α-silicon nitride in P31c, Re on the Si site (Re_Si), on the 6c site with fractional coordinates (0.08, 0.51, 0); r²SCAN with HSE06 band edges; transition level above valence band (+3/+2): 0.05 eV; transition level below conduction band (+3/+2): 6.08 eV; transition level above valence band (+2/+1): 0.79 eV; transition level below conduction band (+2/+1): 5.34 eV; transition level above valence band (+1/0): 2.65 eV; transition level below conduction band (+1/0): 3.48 eV
Fe4CoIr in C2/m; r²SCAN + spin-orbit coupling; orbital moments (spins along [1 0 0.28], Co): 0.072 μB; orbital moments (spins along [1 0 0.28], Ir): 0.089 μB; orbital moments (spins along [0.09 0 1], Co): 0.075 μB; orbital moments (spins along [0.09 0 1], Ir): 0.103 μB
La5Au2Ga in I4/mcm, 197Au Mössbauer parameters; DFT (r2SCAN); quadrupole splitting (Au): -1.26 mm/s; field gradient Vzz (Au): -10.5 ×10²¹ V/m²; field gradient's asymmetry (Au): 0.93
CrRh3Zn2 in Cmmm; r²SCAN + spin-orbit coupling; orbital moments (spins along a, Cr): 0.000 μB; orbital moments (spins along c, Cr): 0.005 μB